## LiSnBr₃, neutral Li vacancy in a sheet, 20 atoms/cell
TASK results
net spin moment of the cell: 1 μB
largest spin moment on one atom: 0.239 μB

## tetragonal MgIrGe in No. 129
optPBE-vdW results
density of states within about 0.4 eV of the Fermi level: 0.385 states/eV per atom

## ZrSnSe4 in P-1
rVV10 results
remark: doubtful: it relaxed to a cell whose proportions differ from the given one's by over 8%
density of states within about 0.4 eV of the Fermi level: 0.403 states/eV per atom
shear modulus (Hill average): 12.44 GPa
Young's modulus (Hill average): 33.25 GPa
Poisson's ratio (Hill average): 0.336

## orthorhombic La₃InO₆ in No. 36, Pb incorporated on the In sublattice, on 1 of 4 sublattice sites
r2SCAN+rVV10 results
substitution energy: 2.1 eV